Compound; Space group; Case; Functional; Remark; Highest transition-state energy among the impurity hops, referenced to the ground-state impurity–vacancy complex [eV]
Au (gold); Fm-3m; Ti diffusing by the vacancy mechanism, substitutional on the Au site, paired with V_Au; PBEsol on r2SCAN geometries; "not checked against measurements; sensitive to the numerical settings"; 1.28